First-principles data

* CdMgSSe (space group No. 25), at 0.5 GPa: DFT-r2SCAN maximum first-shell bond length around magnesium 2.551 angstrom, relative change in volume ΔV/V0 -0.872 %